crystal	symmetry	system	method	remark	result
amorphous InGaZnO4 with a surface OH density of 6.9 nm⁻²	-	F atom (bonded to Mo, and to In of the surface; one of 2 alike) of intact adsorbed MoF6, coverage 0.86 per nm²	HSE06 ΔSCF on r²SCAN+rVV10 geometries	its lab check passed, but had no case like this; one small patch, and a learned potential made the glass; the surface is metastable, as it has a lower form; at best metastable, as a reacted form is lower; a bond of the surface opens	F 1s core ionization energy (relative to the vacuum level of the surface with no adsorbate, calibrated using one experimental peak) 689.45 eV
Rh	Fm-3m, no. 225	isolated 0.67 nm thick (110) slab, 5 atomic layers, with 9.8 N atoms/nm² adsorbed in an ordered layer on the top face	r2SCAN	magnetic here, unlike the bulk, perhaps spuriously	relaxed interlayer distance between layers 1 and 2 from the top 1.581 Å; relaxed interlayer distance between layers 2 and 3 from the top 1.402 Å; relaxed interlayer distance between layers 3 and 4 from the top 1.374 Å
aqueous cleavage of the Sn-O bond of Sn(OH)3-OSi(OH)3 (a cluster model of a silicate of Sn) by water	-	3 further explicit waters, in pure water, hydrolysis	LC-ωPBE-D3(BJ)/SMD//B3LYP-D4	this method missed its lab check; includes the metal's uptake of water; the metal may hold too few waters; forms with a further bridge, which can be much lower, were left out	ΔG of the reactant complex vs. separated reactants (25 °C) -40.4 kJ mol⁻¹; ΔG of the product complex vs. separated reactants (25 °C) -15.8 kJ mol⁻¹
Ge	-	As(i)	r2SCAN	-	nearest-neighbour distance dNN of As (neighbour: Ge), charge +1 2.42 Å; nearest-neighbour distance dNN of As (neighbour: Ge), charge 0 2.34 Å; nearest-neighbour distance dNN of As (neighbour: Ge), charge -1 2.28 Å
fluorine-terminated (0001) surface of α-quartz SiO2 (9.7 F atoms per nm²)	-	etch step (*O)SiF3 + HF(g) → *OH + SiF4(g) (HF breaking the last Si-O back bond; once the site has reacted with 1 HF), 1.44 nm² cell	r²SCAN+rVV10	-	Si-F distance at the transition state (a bond that the reaction forms) 1.90 Å; O-H distance at the transition state (a bond that the reaction forms) 1.20 Å; scissile F–H bond length in the transition structure 1.17 Å; scissile Si–O bond length in the transition structure 1.75 Å; lower bound on the imaginary frequency of the transition state 773 cm-1
single Sn atom on freestanding 1H-WS2 monolayer with two adjacent S column vacancies (four S atoms missing)	-	-	RPBE on r²SCAN+rVV10 geometries	the same calculation in r2SCAN+rVV10 missed its lab check	ETS (through-sheet penetration, free atom = 0) 1.47 eV; energy change from an adatom on the pristine sheet to the transition state for crossing the sheet 1.94 eV
Ru	P6_3/mmc, no. 194	substitutional Cr solute on the Ru site at the (0001) deformation fault (I2)	r2SCAN	this method missed its lab check	change in fault energy per 1% of sites, estimated for a dilute random solid solution -8.3 mJ/m²
Ir	Fm-3m	free-standing 0.68 nm thick (110) film, 5 atomic layers, with 9.5 O atoms/nm² adsorbed in an ordered layer on the top face, 300 K, current along [001]	PBEsol + non-self-consistent spin-orbit coupling on rescaled r²SCAN geometries	not checked against measurements; for the clean film: functionals differ widely on its moments	ballistic conductance relative to the clean film along the same crystal direction 0.737
individual Mo adatom at the Au(111) B-step with triangular microfacets	-	-	transition-state theory on r²SCAN+rVV10	this method missed its lab check on barriers; the adatom is metastable, as it's lower once it enters or rearranges the surface	step-edge diffusion hop rate per path along the lower side of the step at 25 °C 210000 s⁻¹; step-edge diffusion hop rate per path along the lower side of the step at 100 °C 5.4e+06 s⁻¹; step-edge diffusion hop rate per path along the lower side of the step at 250 °C 2.2e+08 s⁻¹; step-edge diffusion hop rate per path along the lower side of the step at 400 °C 1.7e+09 s⁻¹
GaN	-	Re(Ga), net spin 1 μB at charge +3 and 2 μB at charge +2	HISS	-	configuration-coordinate difference ΔQ between the q = +3 and q = +2 equilibrium geometries 1.36 amu^½ Å; largest shift in atomic position between the relaxed +3 and +2 charge states 0.08 Å
gaseous Mo(CO)3(PF3)	-	name: tricarbonyl(trifluorophosphine)molybdenum	ωB97M-V without VV10//ωB97X-D3(BJ)	-	total dipole moment 4.39 D
graphite (0001) substrate	-	one impact of a neutral 5 eV Ar atom, incident at 45° from the normal, on a line that passes 1.90 Å from C at the top and 1.47 Å from C at the top, slab at 0 K	r²SCAN molecular dynamics	not checked against measurements; the total energy wasn't well conserved; one trajectory, not a mean	Ar kinetic energy after reflection 2.76 eV; Ar energy retention on reflection 55.2 %
antipolar orthorhombic (Pbca) ZrO2 with Pb on 3.12% of the cation sites and compensating vacancies on 1.56% of the O sites	-	stress-free, one quasi-random Zr31PbO63 cell	HSE06 on r²SCAN+rVV10 geometries	not checked against measurements	highest occupied state relative to that of the ferroelectric Pca2_1 phase (anion alignment) 0.01 eV; CBM relative to the polar Pca21 phase's CBM, anion-aligned 0.01 eV
substitutional Co on Ru sites at the Σ3 (112)[1-10] STGB in CsCl-structured RuAl	-	2.29 solute atoms per nm²	r2SCAN	the functionals differ on the solute's moment	local magnetic moment on the Co solute 1.77 μ_B
Co(0001) (clean surface)	-	ordered monolayer of the amine C6H7N (R-NH2 → RNH2*, R = phenyl), 3.17 molecules per nm², 1 per cell	rev-vdW-DF2	this kind of calculation missed its lab check; such tilts were far too large	chain tilt angle from the surface normal 50 degrees
perovskite BaTiO3	-	(110) film at +2% biaxial strain, space group Cm, pseudocubic axes a ≤ b, single domain at 0 K and fixed strain	PBEsol	the same calculation in r2SCAN+rVV10 missed its lab check; the cell is polar, so this may be a frozen ferroelectric's response	avg. static dielectric constant κ 39.2; through-thickness static relative permittivity 46.4; static k-value in the a direction 42.7; static permittivity in the b direction 42.6; c-axis static dielectric constant 32.4
adlayer of Cp on Al-terminated θ-CuAl2(001)	-	1.83 nm² cell	r²SCAN+rVV10//rev-vdW-DF2	not checked against measurements; the surface itself rearranges	E_f per adsorbate at 4.4 nm⁻² (average, referenced to CH4(g) and H2(g)) 6.22 eV; E_f per adsorbate at 4.9 nm⁻² (average, referenced to CH4(g) and H2(g)) 6.47 eV; E_f per adsorbate at 5.5 nm⁻² (average, referenced to CH4(g) and H2(g)) 6.74 eV
gas-phase reaction Ta(nPr)Cl4 → TaHCl4 + propene	-	-	transition-state theory on CCSD(T)//PBE0-D3(BJ)	not checked against measurements; the saddle lies below the separated products	decadic logarithm of k∞ in s⁻¹ at a temperature of 200 °C 2.8; decadic logarithm of k∞ in s⁻¹ at a temperature of 300 °C 4.7; decadic logarithm of k∞ in s⁻¹ at a temperature of 400 °C 6.0
the product complex of the gas-phase ligand exchange TiCl4 + AlI3 → TiCl3I + AlClI2	-	singlet	r²SCAN-D4//ωB97X-D3(BJ)	not checked against measurements	enthalpy relative to the separated reactants at 298 K -49.4 kJ mol⁻¹
Li2AgAl	F-43m, no. 216	-	PBEsol	not checked against measurements	Drude plasma frequency squared, (ħω_p,D)² 58.6 eV²
ordered Hf0.5Zr0.5O2	Cmmm, no. 65	Ti(Zr)	DD-RSH-CAM	-	nearest-neighbour distance dNN of Ti (neighbour: O), charge +2 1.83 Å; off-center displacement of Ti (charge state +2) 0.31 Å; nearest-neighbour distance dNN of Ti (neighbour: O), charge +1 1.84 Å; off-center displacement of Ti (charge state +1) 0.23 Å; nearest-neighbour distance dNN of Ti (neighbour: O), charge 0 1.96 Å; off-center displacement of Ti (charge state 0) 0.03 Å
Mo	Im-3m, no. 229	P(Mo)	r2SCAN	not checked against measurements	site energy of P relative to its most favourable site, E_f − E_f,min 0.00 eV
gas-phase reaction SiMe3(NEt2) + HF → SiMe2F(NEt2) + CH4	-	-	ωB97M-V//PBE0-D3(BJ)	-	reaction enthalpy at 298 K -163.1 kJ mol⁻¹; G(products) − G(reactants) at 298 K and 1 bar -162 kJ mol⁻¹; G(products) − G(reactants) at 500 K and 1 bar -161 kJ mol⁻¹; G(products) − G(reactants) at 700 K and 1 bar -159 kJ mol⁻¹
Si(110) surface with its remaining dangling bonds terminated by H	-	reaction Sb(CH3)3(g) → Sb(CH3)2* + CH3* (dissociative adsorption) at two bonded surface atoms (bare Si and bare Si), 1.25 nm² cell	HSE06-D3(BJ)//r²SCAN+rVV10 with a CCSD(T) cluster correction	not checked against measurements	precursor-state adsorption energy before reaction (negative = bound) -1.39 eV; E(product) − E(separated reactants) -2.76 eV
β-Si3N4	P6_3/m, no. 176	Si(N), in its lowest form at each charge	DD-r²SCAN	not checked against measurements	min eig(Pij), elastic dipole tensor, q = -1, EF − E_VBM = 0 (positive for expansion) 3.7 eV; elastic dipole P_mid (intermediate eigenvalue, positive for outward expansion of the crystal), charge -1, EF = VBM 24.2 eV; largest eigenvalue of the defect force-dipole tensor at charge -1, with the Fermi level at the valence band edge (positive when the defect expands the lattice) 32.7 eV
reaction Cu(NH3)(g) + e⁻ → Cu⁻(g) + NH3(g)	-	-	PBE0-D3(BJ)//ωB97X-D3(BJ)	not checked against measurements	thermochemical threshold at 0 K -0.57 eV
β-ZrF4(100) plus one ZrF4 formula unit	-	added Zr atom (originally bonded to 6 F) carrying 1 OCH3 (the surface has 1 F fewer), 1.54 nm² cell	r²SCAN+rVV10	a state may be metastable	Bader net atomic charge (NAC) of Zr 2.84 e; Σq_Bader over the ligands -0.58 e; Δz of the Zr atom (positive outward) -0.02 Å; shortest Zr–surface bond length 2.07 Å; remaining surface coordination of the Zr atom, ligands excluded 3
4H-SiC	P6_3mc, no. 186	V(C)–H(i), 4H polytype, charge 0, spin 1/2, on the quasi-cubic site of C, about Cs symmetry	r²SCAN on HSE06 geometries	-	net unpaired spin on all carbon atoms combined 0.26 electrons; net unpaired spin on all hydrogen atoms combined 0.14 electrons; net unpaired spin on all silicon atoms combined 0.59 electrons
LaCuSn	P6_3/mmc, no. 194	r2SCAN structure	LAK	-	ρ₀λ product along a (constant mean free path approximation) 47.1 ×10⁻¹⁶ Ω m²; ρ₀λ product along c (constant mean free path approximation) 109 ×10⁻¹⁶ Ω m²; ρλ (constant λ, from direction-averaged σ) 58.2 ×10⁻¹⁶ Ω m²
clean (100) surface of TiN	-	C atom (bonded to 3 H and Si; one of 3 alike) of intact adsorbed SiMe3Cl, coverage 0.86 per nm²	r²SCAN ΔSCF on r²SCAN+rVV10 geometries	not checked against measurements; at best metastable, as a reacted form is lower; the hole is probably overscreened in this small cell	BE(C 1s) + Φ(adsorbate-free surface) − BE(C 1s, C bonded to 3 H and Si in SiMe3Cl gas) -1.58 eV; final-state (screening) part of the C 1s shift (relative to C bonded to 3 H and Si in gaseous SiMe3Cl, after adding the adsorbate-free surface's work function) -2.13 eV
regular Hf-O bonding site near the all-amorphous interface of HfO2 on InGaZnO4	-	2.3 Å into the amorphous HfO2 from interface 1, total charge 0, reaction: Hf-O + H2 → Hf-H + H-O	r²SCAN+rVV10	one path at one site in one model; not checked against measurements	forward energy barrier 0.37 eV; activation energy for the reverse reaction, Ea,r 0.34 eV; ΔE_rxn 0.03 eV
O interstitial in amorphous In-Ga-Zn-O (In:Ga:Zn = 1:1:2)	-	at a site where it rests at charge 0 as a peroxide ion, with O bonded to Zn at 2.01 Å, In at 2.17 Å, and O bonded to Zn at 1.97 Å, In at 2.29 Å, Fermi level at the conduction band minimum, against ½O2	HISS	a learned potential made the glass; not checked against measurements, and a related check on crystals missed; a single hole may be bound too weakly; one site in one model; includes a lasting rearrangement of the glass	defect formation energy E^f[X^q] for q = -1 -0.30 eV